Computed values

According to binary-encounter-Bethe (BEB) theory on G0W0 levels//ωB97X-D3(BJ), gaseous FeH (name: iron monohydride) (remark: not checked against measurements) has a total ionization cross section at an incident electron energy of 8 eV of 0.100 Å², a total ionization cross section at an incident electron energy of 10 eV of 0.382 Å², a total ionization cross section at an incident electron energy of 12 eV of 0.840 Å², a total ionization cross section at an incident electron energy of 15 eV of 1.61 Å², a total ionization cross section at an incident electron energy of 20 eV of 2.61 Å² and a total ionization cross section at an incident electron energy of 30 eV of 3.81 Å².
According to hybrid DFT (HSE06), the complex formed by Cl on the O site and Zr on the Al site in sapphire (aluminum(III) oxide) (charge +1, spin 1/2, about C1 symmetry, nucleus: Cl with 3 Al at 2.13 to 2.27 Å and 1 Zr at 2.39 Å, part of the defect, 2.39 Å from the atom with the most spin) has a ³⁵Cl NQCC of 14.6 MHz, an EFG asymmetry (Vxx − Vyy)/Vzz of 0.80, a net spin within the atom's Voronoi cell of 0.046 electrons, a p-orbital spin population in the atom's PAW sphere of -0.004 electrons and a Nd↑ − Nd↓ in the atom's PAW sphere of 0.019 electrons.
According to ωB97M-V/SMD//B3LYP-D4, the oxidation of the Si–Ge bond in SiH(GeH3)(OH)-GeH3 (a cluster model of SiGe) by aqueous H2O2 in the presence of HF (3 further explicit waters, etchant at 1 mol/L, its parts already together, multistep oxidation) (remark: this method missed its lab check; ωB97M-V's barriers for Ge and SiGe are far above those from measured etch rates) has an overall free-energy barrier ΔG‡ (25 °C, largest climb from the reactants or any earlier minimum) of 86.3 kJ mol⁻¹ and a common logarithm of the transition-state theory (TST) rate per bond per second with 1 molar pre-associated etchant at 25 °C of -2.3.
According to HSE06 on r2SCAN geometries, an O atom (bonded to 3 In and 1 Zn; 3.24 Å from the defect) at interstitial H (charge -1; as H on metal; nearest metals In at 1.9 Å, In at 2.0 Å, Zn at 2.9 Å, In at 3.1 Å and In at 3.1 Å) in amorphous indium-zinc oxide (2:1 In:Zn) (remark: such values missed their lab check; a learned potential made the glass; usually not the lowest form at this charge) has a NQCC C_Q for ¹⁷O of 2.75 MHz.
At the DD-PBE0 on HSE06 geometries level, the complex formed by N on the O site and Sc on the Hf site in ferroelectric orthorhombic hafnium(IV) oxide (charge +3, spin 1/2, on the O site with 3 Hf at a mean 2.10 Å, about C1 symmetry, nucleus: O with 1 N at 1.35 Å, 1 Sc at 2.27 Å and 2 Hf at 2.30 to 2.43 Å, 1.35 Å from the atom with the most spin) (remark: the electron may be partly the host's own) shows a ¹⁷O isotropic hyperfine coupling constant of -17.3 MHz, a uniaxial hyperfine constant b of the oxygen-17 nucleus (A∥ = a + 2b) of -26.7 MHz, a ¹⁷O NQCC of -12.5 MHz and a net spin within the atom's Voronoi cell of 0.144 electrons.
At the r2SCAN+rVV10 level, a shorted ferroelectric capacitor with P4mm PbZr0.5Ti0.5O3(001) meeting the terminal Co plane of CoAl(001) at both interfaces (17 cation planes thick, ending in PbO, ordered alloy, CsCl-type CoAl strained to fit the film, abrupt single-domain model, planes counted from the interface that the polarization points away from) (remark: not checked against measurements) shows an out-of-plane component of the cation–anion relative polar displacement for cation layer 7 of 0.45 Å, an out-of-plane component of the cation–anion relative polar displacement for cation layer 8 of 0.34 Å, an out-of-plane component of the cation–anion relative polar displacement for cation layer 9 of 0.45 Å, an out-of-plane component of the cation–anion relative polar displacement for cation layer 10 of 0.34 Å, an out-of-plane component of the cation–anion relative polar displacement for cation layer 11 of 0.45 Å and an out-of-plane component of the cation–anion relative polar displacement for cation layer 12 of 0.34 Å.
According to optB86b-vdW on r2SCAN geometries, Co migration by the vacancy mechanism in RhSi (Pnma) (on Si's site, paired with a vacancy of Si, axes b < a < c, rich limits set by the pure elements or spontaneous vacancies, ignoring other compounds) (remark: the same calculation in r2SCAN missed its lab check; diffusion in real samples may be far faster) has a diffusion activation energy at the equilibrium vacancy concentration under Rh-rich conditions of 1.87 eV and a diffusion activation energy at the equilibrium vacancy concentration under Si-rich conditions of 3.44 eV.
According to optB88-vdW//rev-vdW-DF2, the reaction (CH3)2NNH2* → CH3N(CH2)NH2* + H* on Rh(111) precovered with 1.9 (Cp) per nm² (1.57 nm² cell) (remark: the same calculation in rev-vdW-DF2 missed its lab check on clean surfaces' barriers; the clean surface's cell may differ in width) has a transition-state destabilisation relative to the clean surface, both energies referenced to the gas (positive = less stable) of 0.41 eV.